Computed values

Crystal & Space group & Method & Result \\
\hline
tetragonal AuAs3Te4 & I4/mmm, no. 139 & r2SCAN+rVV10 & mean Bader charge on gold atoms -0.26 e; mean Bader charge on arsenic atoms -0.06 e; mean Bader charge on tellurium atoms 0.11 e \\
monoclinic thallium plutonium fluoride (TlPu2F8) & C2/m, no. 12 & r2SCAN+U & mean Bader charge on thallium atoms 0.92 e; mean Bader charge on plutonium atoms 2.62 e; mean Bader charge on fluorine atoms -0.77 e \\
monoclinic C10H8Br2Cl2CuN2 & P2_1/c, no. 14 & r2SCAN+rVV10 & mean Bader charge on nitrogen atoms -1.31 e; mean Bader charge on hydrogen atoms 0.12 e; mean Bader charge on copper atoms 1.06 e; mean Bader charge on carbon atoms 0.20 e; mean Bader charge on bromine atoms -0.05 e; mean Bader charge on chlorine atoms -0.65 e \\
PdAuSb4 & P21/c & r²SCAN & mean Bader charge on palladium atoms -0.52 e; mean Bader charge on gold atoms -0.69 e; mean Bader charge on antimony atoms 0.30 e \\